Computed values

According to r2SCAN, Mo2PtNi (Pmm2, no. 25) has a minimum optical phonon frequency ω_min at the Γ point (imaginary modes negative) of 108.5 cm⁻¹.
According to SevenNet-l3i5 (machine-learned potential), TaVTi4Ga2 (I4/mmm, no. 139) (biaxially strained by +1% in the (001) plane) (remark: doubtful: it relaxed to a cell whose proportions differ from the given one's by over 8%) has a minimum optical phonon frequency ω_min at the Γ point (imaginary modes negative) of -33.49 cm⁻¹.
At the r2SCAN level, ordered In0.25Al0.75P (P-4m2, no. 115) (pressurized to 2 GPa) shows a minimum optical phonon frequency ω_min at the Γ point (imaginary modes negative) of 79.59 cm⁻¹, a lattice thermal conductivity (κ_xx + κ_yy + κ_zz)/3 at 300 K of 36.07 W/m·K, a 300 K lattice thermal conductivity (LTC) transverse to the c axis of 43.39 W/m·K, a lattice contribution to the c-axis thermal conductivity at 300 K of 21.42 W/m·K and an isotopically pure lattice thermal conductivity κ_pure at 300 K, averaged over x, y and z of 36.13 W/m·K.
At the r2SCAN level, HfRu2B2 (I4/mmm) shows a minimum optical phonon frequency ω_min at the Γ point (imaginary modes negative) of 119.5 cm⁻¹.